DFT results

1. single Bi impurity in porous organosilicate glass (SiCOH) with methyl groups numbering two-thirds of the Si atoms, defect charge 0, ensemble average over cells: DFT (r2SCAN) (remark: the glass is a bond-switching model) Bader charge of Bi (at the start of migration) 0.07 e, net spin moment (at the start of migration) 3 μB, distance from Bi to its nearest atom (at the start of migration) 3.41 Å, strain energy of the glass (at the start of migration) 0.00 eV